DFT results

| Formula | System | Functional | Remark | Result |
|---|---|---|---|---|
| the reaction Ir(EtCp)(chd)* + O* → Ir(chd)* + cyclo[C(CH2CH3)(O)CHCHCHCH]* on Ir(111) precovered with 7.4 O per nm² | 1.61 nm² cell, chd: 1,3-cyclohexadiene | r2SCAN+rVV10//rev-vdW-DF2 | the same calculation in rev-vdW-DF2 missed its lab check on clean surfaces' barriers; includes a transfer of charge that depends on the cell, and is probably overstated; an adsorbed state may be short-lived; the path may rise further; only an estimate, as no saddle converged | energy barrier measured from the isolated adsorbed reactants 1.62 eV |
| the reaction Rh(MeCp)(chd)* + H* → Rh(chd)* + MeCpH* on Rh(211) | MeCpH: 1-methylcyclopentadiene, chd: 1,3-cyclohexadiene | RPBE//rev-vdW-DF2 | an adsorbate's ring lies on the surface, and has nearly left its metal; the saddle is only one stage's, and another may be higher; a lower path, on which other bonds change too, may exist; DFT didn't follow the whole path | energy barrier measured from the isolated adsorbed reactants 1.05 eV |
| oxygen-assisted abstraction (CH3)2NNH2* + O* → CH3N(CH2)NH2* + OH* on Ru(0001) precovered with 9.8 O per nm² | 1.02 nm² cell | r2SCAN+rVV10//rev-vdW-DF2 | the same calculation in rev-vdW-DF2 missed its lab check on clean surfaces' barriers | energy barrier measured from the isolated adsorbed reactants 1.33 eV; transition-state energy relative to that on the clean surface, both referenced to the gas phase 0.67 eV |